First-principles data

According to DD-r²SCAN, the Na interstitial adjacent to a Sn-for-Si substitution (Na_{i}–Sn_{Si}) in alpha-quartz silicon dioxide [P3221] (global-minimum configuration found for each charge state) (remark: depends on the cell's size; not checked against measurements) has a pressure coefficient of the (+1/0) transition level relative to the valence band maximum of 105 meV/GPa and a linear pressure coefficient of E_CBM − ε(+1/0) of 24 meV/GPa.
At the DFT-HSE06 level, a N-for-O substitution adjacent to a Ge-for-In substitution (NO–GeIn) in cubic indium sesquioxide (global-minimum configuration found for each charge state) (remark: an unsure charge correction; its two charges lie on unlike sites or axes; not checked against measurements) shows a pressure coefficient of the (+3/0) transition level relative to the valence band maximum of -28 meV/GPa and a linear pressure coefficient of E_CBM − ε(+3/0) of 65 meV/GPa.